compound & functional & activation entropy at 298 K and 1 bar (from separated reactants, singlet path) [J/(mol K)] & zero-point contribution to the activation enthalpy (from separated reactants, singlet path) [kJ/mol] \\
\hline
the gas-phase protolysis InCp + HCl → InCl + CpH & ωB97X-D3(BJ) & -125.9 & -2.5 \\
gas-phase ligand exchange Sn(CH3)4 + Si(CH3)3(N(CH3)2) → Sn(N(CH3)2)(CH3)3 + Si(CH3)4 & ωB97X-D3(BJ) & -234.9 & 14.5 \\